{"compound": "Zr2Sn", "space_group": "I4/mmm", "method": "DFT (PBEsol)", "energy of formation [eV/atom]": -0.49}
{"compound": "TiAg3", "space_group": "P63/mmc", "method": "DFT (PBEsol)", "energy of formation [eV/atom]": 0.10}
{"compound": "Ti3MoSi2", "space_group": "P-3m1", "method": "rev-vdW-DF2", "remark": "doubtful: it includes the strain energy of another functional's geometry", "energy of formation [eV/atom]": -0.57}
{"compound": "LaAuGa", "space_group": "Imm2", "method": "vdW-DF-cx", "remark": "doubtful: it includes the strain energy of another functional's geometry", "energy of formation [eV/atom]": -0.84}
{"compound": "Ca2ScTaO6", "space_group": "R-3", "method": "DFT (PBEsol)", "energy of formation [eV/atom]": -3.27}
{"compound": "Ba2Cu2CoO2Se2", "space_group": "I4/mmm", "method": "r2SCAN meta-GGA", "remark": "doubtful: the run may have ended in a false, metastable or unconverged electronic or spin state", "energy of formation [eV/atom]": -1.46}
{"compound": "Ga2Al2As3Sb", "space_group": "C2", "method": "optB86b-vdW", "energy of formation [eV/atom]": -0.32}
{"compound": "ThCr2Si2-type BaRh2As2", "space_group": "I4/mmm", "method": "DFT (PBEsol)", "energy of formation [eV/atom]": -0.84}
{"compound": "MgTi2Zr", "space_group": "P4mm", "method": "WC", "energy of formation [eV/atom]": 0.03}
{"compound": "LaRuIrGa2", "space_group": "I-4m2", "method": "SOGGA", "energy of formation [eV/atom]": -0.55}
{"compound": "TaCuAl", "space_group": "I4mm", "method": "r²SCAN+SOC", "remark": "doubtful: it includes the strain energy of another functional's geometry", "energy of formation [eV/atom]": -0.21}
{"compound": "Cd3HgS3Se", "space_group": "Pm", "method": "HSE06 hybrid DFT", "energy of formation [eV/atom]": -0.65}
{"compound": "Mg2BiSbO6", "space_group": "R-3", "method": "SCAN+rVV10", "energy of formation [eV/atom]": -2.08}
{"compound": "MgZrRu4", "space_group": "F-43m", "method": "AM05", "energy of formation [eV/atom]": -0.09}
{"compound": "BaIn2Te2Se2", "space_group": "C2", "method": "DFT (PBEsol)", "energy of formation [eV/atom]": -0.86}
{"compound": "InB3P2Sb2", "space_group": "P-4m2", "method": "HSE06 hybrid DFT", "energy of formation [eV/atom]": 0.17}